Calculated properties

crystal & symmetry & method & remark & result \\
\hline
Ni$_2$Pt$_2$Co$_3$Fe$_3$ & #6 & DFT (PBEsol) & - & theoretical band-gap energy 0.0 eV \\
InC$_4$Se$_2$F$_2$ & #2 & vdW-DF-C09 & doubtful: it includes the strain energy of another functional's geometry & enthalpy of formation -0.2 eV/atom \\